First-principles data

[DFT-r2SCAN] P atom at the [1-210]-axis symmetric tilt grain boundary on the (10-13) plane of hcp Ru, Γ = 1/0.67 atoms/nm² (remark: this method missed its lab check): segregation energy at the most stable site, relative to a substitutional site in bulk Ru (negative = favorable segregation) = -1.11 eV